DFT results

[DFT-r2SCAN] K2BaPt3P3 in #187: magnetization M = 0.00 μ_B/atom
[DFT-r2SCAN] cubic Heusler Ni2MnGa: magnetization M = 1.19 μ_B/atom; vs measured: saturation moment per atom 1.04 μB (L21, spontaneous magnetisation at 4.2 or 5 K)
[DFT-r2SCAN] BaCdTi2O6 in #26: magnetization M = 0.00 μ_B/atom
[DFT-r2SCAN] Na2(BF4)(BH4) in Amm2: magnetization M = 0.00 μ_B/atom
[DFT-r2SCAN] NaTi2N3 in #63: magnetization M = 0.00 μ_B/atom
[DFT-PBEsol] AcB6 in #221: magnetization M = 0.00 μ_B/atom
[r2SCAN+rVV10] MgRuGe in #107: magnetization M = 0.00 μ_B/atom
[r2SCAN+rVV10] BaI3Br3 in #42: magnetization M = 0.00 μ_B/atom
[r2SCAN+rVV10] Tl3SI in R3c: magnetization M = 0.00 μ_B/atom
[vdW-DF-cx] PdPtTe2 in #160: magnetization M = 0.00 μ_B/atom
[DFT-r2SCAN] TaON in #29: magnetization M = 0.00 μ_B/atom
[DFT-r2SCAN] LiAg(SO4)2 in #14: magnetization M = 0.00 μ_B/atom
[DFT-r2SCAN] LiHfCu4 in #216: magnetization M = 0.00 μ_B/atom
[DFT-r2SCAN] BaCdO2 in #36: magnetization M = 0.00 μ_B/atom
[DFT-r2SCAN] Mg5InGa in #12: magnetization M = 0.00 μ_B/atom
[DFT-r2SCAN] CuSe in #216: magnetization M = 0.00 μ_B/atom